DFT results

a-InGaZnO₄ at a low density of 4.75 g/cm³, O atom (neighbours Ga at 1.77 Å (which has 4 O), Ga at 1.79 Å (4 O); 2.46 Å from the defect) at an O vacancy (charge 0; the missing O was bonded to 1 In, 2 Ga and 1 Zn; nearest metals Ga at 1.6 Å, In at 2.1 Å, Ga at 2.2 Å, Zn at 2.5 Å and Ga at 2.9 Å), 1 eV broadening, energies calibrated against the measured ZnO peak by r²SCAN with a full core hole (remark: such values missed their lab check; a learned potential made the glass) => rising-edge energy at 0.25 Mb in the O K-edge absorption spectrum 531.18 eV, O K-edge absorption centroid position in the 528–548 eV window 538.49 eV, energy of the 1st of 5 peaks in the oxygen K-edge X-ray absorption spectrum 534.7 eV, absorption peak position E_peak at the O K edge (peak 2 of 5) 537.3 eV, photon energy at the 3rd of 5 O K-edge absorption maxima 539.2 eV, O K-edge XAS peak position (4th of 5 peaks) 543.4 eV